[r2SCAN] RbAu2PSe4 (space group I222), (010) surface, 4.0 Å film: calculated minimum vertical band gap = 2.337 eV